| Crystal | Symmetry | Case | Method | Remark | Result |
|---|---|---|---|---|---|
| Fe$_{3}$RuTa$_{2}$ | P6$_{3}$/mmc | (10$\bar{1}$0) surface plane, film thickness 4.1 Å | DFT-r2SCAN | - | N(E) within ~0.2 eV of E$_{F}$ 0.771 states/eV per atom; near-E$_{F}$ spin polarization -6.49 %; highest spin magnetic moment among all atomic sites 3.043 μ_B |
| InRh$_{4}$Se$_{8}$ | F$\bar{4}$3m | (001) surface plane, film thickness 5.3 Å | DFT-HSE06 | doubtful: it includes the strain energy of another functional's geometry | surface energy per unit area 0.5 J/m2 |
| α-PbO2-type O$_{2}$Sn | - | (110) surface plane, film thickness 7.3 Å | DFT-HSE06 | - | mean nearest-neighbour (NN) spacing 1.989 angstrom; film thickness (nucleus to nucleus) 6.066 angstrom; shortest interatomic contact 1.939 angstrom |
| Ba$_{2}$O$_{6}$RuTa | P4/mmm | - | DFT-HSE06 | - | N(E) within ~0.4 eV of E$_{F}$ 0.058 states/eV per atom; near-E$_{F}$ spin polarization -99.94 %; highest spin magnetic moment among all atomic sites 0.667 μ_B |
| Al$_{3}$Co$_{3}$Cu$_{2}$Ta | Amm2 | - | DFT-r2SCAN | - | crystallographic density D$_{x}$ 8.184 g/cm^3; mean nearest-neighbour (NN) spacing 2.459 angstrom; lattice parameter a 2.781 angstrom; b 11.87 angstrom; unit-cell parameter c 6.955 angstrom; average distance between Cu and its 13 nearest neighbours 2.666 angstrom |
| alamosite (O$_{3}$PbSi) | - | neutral $\mathrm{Va_{Pb}}$ (site 3 of 3), 60 atoms per supercell | DFT-r2SCAN | - | average nearest-neighbor outward relaxation at the defect site 0.188 angstrom; maximum host-atom displacement Δr$_{max}$ 0.606 angstrom |
| TaW2Mo | Pmmm | neutral W vacancy (next to 4 Mo and 4 W), 32-atom cell, from the pure elements | DFT-PBEsol | - | E$_{form}$ 4.7 eV |
| KNaNbO$_{5}$Sm | P4/nmm | - | HISS | - | highest spin magnetic moment among all atomic sites 4.967 μ_B |
| MoNbW$_{6}$ | P4/mmm | neutral $\mathrm{Va_{W}}$ (site 2 of 3), 32 atoms per supercell | DFT-PBEsol | - | N(E) within ~0.4 eV of E$_{F}$ 0.520 states/eV per atom |
| KPPb | P6$_{3}$mc | (11$\bar{2}$0) surface plane, film thickness 6.2 Å | HISS | doubtful: it includes the strain energy of another functional's geometry | surface energy per unit area 0.4 J/m2 |
| AgPd$_{4}$Sc$_{3}$ | R$\bar{3}$m | $\mathrm{La_{Sc}}$ (8-fold site), 1 out of 12 | DFT-HSE06 | - | N(E) within ~0.4 eV of E$_{F}$ 0.461 states/eV per atom |
| CrN$_{5}$Ti$_{4}$ | I4/mmm | (001) surface plane, film thickness 10.4 Å | DFT-HSE06 | not the ground state; doubtful: it includes the strain energy of another functional's geometry | surface energy per unit area 1.6 J/m2 |